Calculated properties

formula; space group; system; theory; remark; result
rutile germanium oxide; P42/mnm, No. 136; Tc substituting for Ge (Tc_Ge), charge +2, spin 1/2, about D2h symmetry, nucleus: Tc with 6 O at 1.88 Å, part of the defect and with the most spin; DD-PBE0 on HSE06 geometries; -; net spin on the atom (in its Voronoi cell) 0.846 electrons
silicon (Si); -; complex of Ni in an interstitial position and In on a lattice site (Ni_i–In_Si), charge 0, spin 1/2, about Cs symmetry, nucleus: Si with 4 Si at 2.33 to 2.45 Å and 1 Ni at 2.37 Å, 2.37 Å from the atom with the most spin, mean of 2 alike; DFT-HSE06; -; "net spin on the atom (in its Voronoi cell) -0.003 electrons; net s spin on the atom (in its PAW sphere) -0.002 electrons; net p spin on the atom (in its PAW sphere) -0.005 electrons; net d spin on the atom (in its PAW sphere) 0.003 electrons"
4H-SiC; P63mc; Os on Si's site, 4H polytype, charge +2, spin 1, on the quasi-cubic site of Si, about C3v symmetry, nucleus: Si with 4 C at 1.87 to 1.94 Å, 3.16 Å from the atom with the most spin, mean of 9 alike; DD-PBE0 on HSE06 geometries; -; net spin on the atom (in its Voronoi cell) 0.026 electrons
zinc-blende InP; F-43m; S on P's site next to a vacancy of In, charge 0, spin 1, about Cs symmetry, nucleus: In with 4 P at 2.55 to 2.57 Å, 2.55 Å from the atom with the most spin, mean of 2 alike; r2SCAN on HSE06 geometries; the ground state is unsure; net spin on the atom (in its Voronoi cell) 0.004 electrons
alpha-aluminium oxide; R-3c, No. 167; Ni substituting for Al (Ni_Al), charge -1, spin 1, about C3 symmetry, nucleus: Ni with 6 O at 1.98 to 2.07 Å, part of the defect and with the most spin; DFT-HSE06; -; "net spin on the atom (in its Voronoi cell) 1.719 electrons; net s spin on the atom (in its PAW sphere) 0.002 electrons; net p spin on the atom (in its PAW sphere) 0.001 electrons; net d spin on the atom (in its PAW sphere) 1.704 electrons"
alpha-quartz SiO2; P3221; C on Si's site next to Zr on Si's site, charge -1, spin 1/2, about C1 symmetry, nucleus: Si with 4 O at 1.61 to 1.63 Å, 2.57 Å from the atom with the most spin; PBEsol on HSE06 geometries; a lower, rearranged state exists; net spin on the atom (in its Voronoi cell) 0.003 electrons
HZO (HfZrO4); Pc, No. 7; Co substituting for Hf (Co_Hf), polar orthorhombic phase, Hf and Zr in alternate (001) planes, charge -2, spin 3/2, about C1 symmetry, nucleus: Co with 6 O at 2.08 to 2.28 Å, part of the defect and with the most spin; DD-PBE0 on HSE06 geometries; -; net spin on the atom (in its Voronoi cell) 2.752 electrons
carbon (C); Fd-3m, No. 227; complex of N on a lattice site and Mg on a lattice site (N_C–Mg_C), charge +1, spin 1, about C3v symmetry, nucleus: C with 4 C at 1.53 to 1.54 Å, 3.7 Å from the atom with the most spin, mean of 6 alike; r2SCAN on HSE06 geometries; -; net spin on the atom (in its Voronoi cell) 0.010 electrons